[PBE+D3] LuInGa2O6 (P-3m1), (0001) biaxial strain, ε∥ = -3%, ε⊥ = 0: energy relative to the unstrained cell = 28.55 meV/atom, mean in-plane stress, positive in tension = -13.63 GPa
[rVV10] Pb2TiNbO6 (P4/mmm): density of states within about 0.2 eV of the Fermi level = 0.259 states/eV per atom, largest spin moment on one atom = 0.052 μB
[r²SCAN] AgCuAl3 (Cm), ε_[100] = +0.8%, uniaxial: volume = 15.2 Å³ per atom
[SevenNet-l3i5 (machine-learned potential)] NiSi (nickel monosilicide) (P213), fixed IrSi cell: lowest optical phonon at the zone centre (negative if imaginary) = 50.92 cm⁻¹